Computed values

Task: estimate the LAK on r2SCAN geometries result for an In atom (neighbours O at 2.12, 2.12, 2.13, 2.18, 2.39 and 2.50 Å; nearest metal Zn at 3.01 Å; 5.82 Å from the defect) at an O vacancy holding one H (charge 0; as H on metal; the missing O was bonded to 2 In, 1 Ga and 1 Zn; nearest metals Ga at 2.0 Å, In at 2.1 Å, In at 2.2 Å, Zn at 2.4 Å and In at 3.4 Å) in amorphous 5:1:3 indium-gallium-zinc oxide (remark: not checked against measurements; a learned potential made the glass; the isotropic part lacks core polarization; this form is never the stable one in HSE06).
Answer: isotropic hyperfine parameter a for In-115 27.0 MHz, smallest-magnitude eigenvalue of the In-115 hyperfine matrix 25.6 MHz, ¹¹⁵In A-tensor principal value (middle by absolute value) 25.7 MHz and ¹¹⁵In HFCC (largest-magnitude principal component) 29.6 MHz

Q: What does HSE06 on r2SCAN geometries give for an In atom (neighbours O at 2.05, 2.10, 2.11, 2.13 and 2.14 Å; nearest metal In at 3.19 Å; 3.24 Å from the defect) at interstitial H (charge 0; as H on metal; nearest metals Zn at 1.8 Å, Ga at 3.1 Å, Zn at 3.2 Å, In at 3.2 Å and In at 3.3 Å) in InGaZnO4 (amorphous, low density, 5.24 g/cm³) (remark: a learned potential made the glass; this method's Ga and In couplings were 30 to 70% too small in two measured radicals; the isotropic part lacks core polarization; this form is never the stable one in HSE06)?
A: The isotropic hyperfine parameter a for In-115 is -30.3 MHz, the smallest-magnitude eigenvalue of the In-115 hyperfine matrix is -28.6 MHz, the ¹¹⁵In A-tensor principal value (middle by absolute value) is -29.9 MHz and the ¹¹⁵In HFCC (largest-magnitude principal component) is -32.2 MHz.